Within r²SCAN, an H atom (of a hydroxyl; nearest O at 0.982 and 1.76 Å; its O has Zn at 1.92 Å (which has 4 O), Zn at 2.05 Å (3 O)) at interstitial H (charge -1; as a hydroxyl; nearest metals Zn at 2.5 Å, Zn at 2.5 Å, Zn at 2.6 Å, Zn at 2.8 Å and Zn at 3.0 Å) in amorphous In-Ga-Zn oxide (In:Ga:Zn = 1:3:6) (remark: such values missed their lab check, which had only other elements; a learned potential made the glass; it may ionize in a larger cell; metals trap two of the electrons, and in HSE06 such forms are almost never as stable as charge +1) is found to have a quadrupole coupling C_Q of ²H of 0.237 MHz and a field-gradient asymmetry η of 0.07.

Within r2SCAN+rVV10, the band of the N-H stretch of weakly hydrogen-bonded NH bonded to two Si (one mode per cell) on amorphous Si3N4 with 4.3 F and 4.3 NH per nm² (computational cell 1.2 nm² in area) (remark: such values missed their lab check in r2SCAN+rVV10; one small patch, and a learned potential made the glass) is found to have a harmonic wavenumber of 3542 cm-1 and a harmonic wavenumber with D in place of H of 2592 cm-1.

Within r2SCAN+rVV10 on rescaled rev-vdW-DF2 geometries, substitutional Hf at the Al site 2.1 Å below the Al/Co-terminated CoAl(110) surface (remark: the same calculation in rev-vdW-DF2 missed its lab check on pure metals; the slab may have a lower magnetic state) is found to have a substitution energy (Hf taken from solid Hf, Al returned to solid Al) of 0.48 eV and a segregation energy (from the like site 4.1 Å deep, negative if this site is favored) of -0.29 eV.

Within r2SCAN on r2SCAN+rVV10 geometries, the reaction Si-O + HCl → Si-Cl + H-O of one molecule with one Si-O bond in a-SiO2 (1 OH per 6 Si, Si36O75H6 supercell) (a single typical 1.6 Å bond between the attacked Si (bound to 4 O) and the leaving O (bound to 2 Si, bond angle 150°)) (remark: the same calculation in r2SCAN+rVV10 missed its lab check on reaction energies; the glass is a bond-switching model) is found to have a reaction energy (from the free gas and the empty glass, negative if favourable) of 0.77 eV.

a vacuum-separated HfO2 (010) slab containing 6 cation layers and constructed from the monoclinic structure (space group P21/c) (no adsorbates) was studied in LDA on r2SCAN+rVV10 geometries (remark: not checked against measurements), where its surface energy (mean of both faces) equals 1.73 J/m2, its energy relative to the bulk monoclinic (P21/c) phase equals 475.0 meV per cation and its magnitude of the difference between its faces' vacuum levels equals 0.00 eV.

the elementary step CHNH* → CH* + NH* on θ-CuAl2(001) with Al termination was studied in optB88-vdW//rev-vdW-DF2 (remark: not checked against measurements), where its reaction energy (each species adsorbed separately) equals -1.53 eV.

gaseous Hf(tBu)(OMe)3⁺ (doublet, cation of: (tert-butyl)trimethoxohafnium) was studied in ωB97X-D3(BJ), where its zero-point energy equals 6.652 eV.

A surface Ir atom (bonded to 9 Ir, and to C of the adsorbate; 0.1 Å above the adsorbate-free surface's top heavy atom; one of 2 alike) beside reacted CH2 (split into CH (on Ir) and H (on Ir)) on bare Ir(111) (coverage 0.98 per nm²) was studied in PBEsol ΔSCF on r2SCAN+rVV10 geometries (remark: other products may be lower), where its core-level Ir 4f7/2 binding energy (from the Fermi level, calibrated to one measured line) equals 60.57 eV and its core-level Ir 4f7/2 binding-energy shift (relative to the substrate's own line) equals -0.23 eV.

An O atom (bonded to 4 In; 3.59 Å from the defect) at interstitial H (charge -1; as a hydroxyl; nearest metals Zn at 2.3 Å, Zn at 2.4 Å, In at 2.5 Å, In at 2.7 Å and In at 3.3 Å) in amorphous In-Ga-Zn-O (In:Ga:Zn = 2:1:2) was studied in HSE06 on r2SCAN geometries (remark: such values missed their lab check; a learned potential made the glass; metals trap two of the electrons, and in HSE06 such forms are almost never as stable as charge +1; includes a lasting rearrangement of the glass), where its quadrupole coupling C_Q of ¹⁷O equals 2.44 MHz.

The reaction Sc* + 3 F* + Sn(acac)2(g) → Sc vacancy + ScF2(acac)(g) + SnF(acac)(g) at a top Sc atom (originally bonded to 6 F) on sixfold-coordinated site on ScF3(100) (periodic surface cell, 1.62 nm² in area) was studied in ωB97M-V//r2SCAN+rVV10 (remark: r2SCAN+rVV10 missed its lab check on which materials etch; includes a rearrangement of the surface; the vacancy's form may be peculiar to r2SCAN+rVV10), where its overall reaction energy per atom removed equals 3.48 eV.

gaseous MoO(OH)⁻ (triplet, anion of: hydroxooxomolybdenum) was studied in PBE0-D3(BJ)//ωB97X-D3(BJ) (remark: the singlet is spin-contaminated, so the true gap is probably about twice this), where its electronic energy of the singlet relative to the triplet equals 0.28 eV.

An O atom (bonded to 3 In and 1 Ga; 3.25 Å from the defect) at an O vacancy holding one H (charge +1; as H on metal; the missing O was bonded to 2 In and 1 Ga; nearest metals Ga at 1.9 Å, In at 2.0 Å, In at 2.4 Å, Ga at 3.3 Å and Zn at 3.4 Å) in InGaZnO4 quenched into the amorphous state at 3 K ps⁻¹ was studied in r²SCAN (remark: such values missed their lab check; a learned potential made the glass), where its quadrupole coupling C_Q of ¹⁷O equals 4.71 MHz and its field-gradient asymmetry η equals 0.12.